Calculated properties

ordered Sn0.75Ge0.25(103) surface (space group Pmma) | DFT (r2SCAN) | γ_surf: 0.7 J/m^2
Nb3Mn3ZnGeSi (space group P-6), (20-21) surface | DFT (r2SCAN) | γ_surf: 2.1 J/m^2
Ta2MnB4(112) surface (space group Immm) | DFT (r2SCAN) | γ_surf: 2.6 J/m^2
Ta6NbBi(010) surface (space group Pmm2) | DFT (r2SCAN) | γ_surf: 2.2 J/m^2